Simulation summary

crystal, system, theory, remark, isotropic HFCC for ¹³C [MHz], anisotropic ¹³C HFC A_aniso (A∥ = A_iso + 2A_aniso) [MHz], site spin magnetisation (Voronoi-cell integration) [electrons]
4H-silicon carbide, "Ga dopant on a Si site next to a Ti dopant on a Si site (GaSi–TiSi), 4H polytype, charge 0, spin 1/2, on the hexagonal site of Si and the quasi-cubic site of Si, about Cs symmetry, nucleus: C with 4 Si at 1.87 to 1.89 Å, 2.99 Å from the atom with the most spin, mean of 2 alike", DD-PBE0 on HSE06 geometries, probably depends on the cell's size, 1.89, 2.94, 0.026